| Crystal | Symmetry | Method | Remark | Theoretical band gap [eV] |
|---|---|---|---|---|
| Lu2Rb3Cl9 | #164 | r²SCAN+rVV10 | - | 5.22 |
| SiONH | Pna21 | HSE06 | - | 6.44 |
| Cs2V2HBr5 | Amm2 | r²SCAN+U | - | 2.82 |
| HfSc3GeSi7 | #25 | r2SCAN | - | 0.00 |
| Ag3Er3Sb4 | #220 | HSE06 | 4f levels left out | 0.95 |
| Ba2AsI | R-3m | an optimally tuned hybrid with spin-orbit coupling | - | 2.22 |
| TaHg2Br6 | #2 | HSE06 | - | 1.75 |
| TlBiF4 | R-3m | G0W0 with spin-orbit coupling | - | 5.92 |